Q: What does r2SCAN on HSE06 geometries give for silicon replacing indium complexed with antisite phosphorus on the indium sublattice (Si_In–P_In) in InP (charge +2, spin 1/2, about Cs symmetry)?
A: The net spin magnetization summed over all In sites is 0.09 electrons, the net spin magnetization summed over all P sites is 0.87 electrons and the net spin magnetization summed over all Si sites is 0.04 electrons.